Calculated properties

Y$_{2}$PdNiAl$_{4}$ (Amm2, orthorhombic) / DFT-r2SCAN / average DOS within approximately ±0.2 eV of the Fermi level: 0.400 states/eV per atom
BaTa$_{2}$O$_{6}$ (P$\bar{3}$1m, trigonal) / DFT (LDA) (remark: without LO-TO splitting) / highest phonon wavenumber at q = 0 (without LO–TO splitting): 775 cm^-1
ZrIr2In (P4/mmm) / DFT-PBEsol / bulk modulus K: 213 GPa
NbO (P4/nmm, tetragonal) / DFT-HSE06 (remark: without LO-TO splitting) / highest phonon wavenumber at q = 0 (without LO–TO splitting): 539 cm^-1
WIrO$_{4}$ (Cmmm, orthorhombic) / DFT-HSE06 (remark: without LO-TO splitting) / highest phonon wavenumber at q = 0 (without LO–TO splitting): 805 cm^-1
VMoCu$_{2}$Al$_{2}$ (P4mm, tetragonal) / DFT-HSE06 / V/N: 13.8 Å3/atom
GaAl$_{5}$N$_{3}$As$_{3}$ (P3m1, trigonal) / DFT-PBEsol / average DOS within approximately ±0.4 eV of the Fermi level: 0.116 states/eV per atom / polycrystalline shear modulus in the Voigt-Reuss-Hill approximation: 43.78 GPa / Hill-averaged Young's modulus: 115.1 GPa / C11: 154.4 GPa / C12: 77.53 GPa / C13: 66.53 GPa
Pt5InGe (P4/mmm) / PET-MAD-S 1.6 (machine-learned potential) / wavenumber of the lowest-lying optical phonon at the Brillouin zone centre (negative if imaginary): 64.55 cm^-1